| compound | space group | case | method | remark | result |
|---|---|---|---|---|---|
| zeta′-GaAg₂ | - | -0.5% (0001) biaxial strain | WC | doubtful | D(E) averaged from about 0.2 eV below to about 0.2 eV above E_F 0.292 states/eV per atom |
| WC-type HfS | - | - | revPBE | doubtful | D(E) averaged from about 0.2 eV below to about 0.2 eV above E_F 0.067 states/eV per atom |
| Ru₂Pb₂O₅ | P4/mmm | - | DFT (PBEsol) | - | D(E) averaged from about 0.2 eV below to about 0.2 eV above E_F 0.687 states/eV per atom |
| FeBiS₃ | R3m | - | DFT (PBEsol) | - | D(E) averaged from about 0.2 eV below to about 0.2 eV above E_F 0.725 states/eV per atom; spin polarisation near the Fermi level -55.03 %; largest local spin magnetic moment μ_spin 2.266 μB |
| MnCoSn2O6 | R3 | - | DFT (PBEsol) | - | D(E) averaged from about 0.2 eV below to about 0.2 eV above E_F 0.613 states/eV per atom; spin polarisation near the Fermi level 96.97 %; largest local spin magnetic moment μ_spin 4.222 μB |
| NiPtFeMn | Pmmm | - | DFT-LDA | - | D(E) averaged from about 0.2 eV below to about 0.2 eV above E_F 1.362 states/eV per atom; average Fermi velocity 2.358 10⁵ m/s; spin polarisation near the Fermi level 26.01 %; largest local spin magnetic moment μ_spin 2.073 μB |
| WC-type MoN | P6̄m2 | - | DFT (PBEsol) | - | D(E) averaged from about 0.2 eV below to about 0.2 eV above E_F 0.529 states/eV per atom; average Fermi velocity 6.440 10⁵ m/s; E − E(P63mc) 100.8 meV atom⁻¹ |
| BiNb₆Sb | Pm3̄ | -0.5% (001) biaxial strain | DFT (PBEsol) | doubtful | D(E) averaged from about 0.2 eV below to about 0.2 eV above E_F 0.443 states/eV per atom |
| MoVGeSi₃ | Amm2 | - | DFT-LDA | - | D(E) averaged from about 0.2 eV below to about 0.2 eV above E_F 0.363 states/eV per atom |
| Mo₂CeCSi₂ | P4/mmm | - | DFT (PBE) | doubtful | D(E) averaged from about 0.2 eV below to about 0.2 eV above E_F 0.806 states/eV per atom |
| W₂TaN₃ | R32 | +3% (0001) biaxial strain | DFT-LDA | - | D(E) averaged from about 0.2 eV below to about 0.2 eV above E_F 0.488 states/eV per atom |
| CoMnB₂ | Pmn2₁ | - | r2SCAN+rVV10 | - | D(E) averaged from about 0.2 eV below to about 0.2 eV above E_F 0.373 states/eV per atom; spin polarisation near the Fermi level -52.30 %; largest local spin magnetic moment μ_spin 2.316 μB |